Calculations on HfMg4Te6 [P-31m, trigonal] with r²SCAN+rVV10 yield a volume per atom of 27.4 Å^3/atom.

Calculations on the Al5N3O3 (111) surface [Pmm2, orthorhombic] with r2SCAN meta-GGA (remark: may be polar) yield a surface energy of 2.45 J m⁻².

With r2SCAN meta-GGA, we obtain for IrNi3 [Pm-3m, cubic] a volume per atom of 11.7 Å^3/atom.

With HSE06 hybrid DFT, we obtain for AgI3Li2 [Cmc21, orthorhombic] a net magnetic moment μ of 0.00 μB/atom.

Calculations on GdO4Rb2Sc [Pbcn, orthorhombic] with r²SCAN+rVV10 yield a net magnetic moment μ of 0.00 μB/atom.

With DFT (PBEsol), we obtain for alpha-titanium monoxide (compare: structure) a GGA-PBEsol bandgap E_g of 0.00 eV.

Calculations on the molybdenum monocarbide (001) surface [I41md, tetragonal] with r2SCAN meta-GGA yield a surface energy of 2.97 J m⁻².

With r2SCAN meta-GGA, we obtain for Cd9In14GeS32 [C2/m] a calculated band gap of 1.08 eV.

Calculations on Cs2SnTe4Zr [Pbcm, orthorhombic] with DD-r²SCANH with spin-orbit coupling yield a calculated band gap of 1.32 eV.

With HSE06 hybrid DFT, we obtain for InAsSe3 [Cmc21] a calculated direct band gap of 1.63 eV and a calculated E_g (with SOC) of 1.05 eV.

Calculations on Al2BC3Ga [P63mc, hexagonal] with r²SCAN+rVV10 yield a net magnetic moment μ of 0.00 μB/atom.

With r2SCAN meta-GGA, we obtain for NiPt3 [P-3m1, trigonal] a net magnetic moment μ of 0.00 μB/atom.